According to HSEsol, RbScHgBr6 (P312) (remark: doubtful) has a direction-averaged hole mass m_h (harmonic mean) of 3.201 mₑ.